Ba2InUO6 (Fm-3m) by r²SCAN+U -> largest local moment 0.88 Bohr magnetons, Js 0.00 T, energy gain of the FM state over the most stable alternative spin configuration -1 meV per magnetic atom
MnPa2O6 (Immm, #71) by r²SCAN+rVV10 -> largest local moment 4.37 Bohr magnetons, Js 0.00 T, energy gain of the FM state over the most stable alternative spin configuration -6 meV per magnetic atom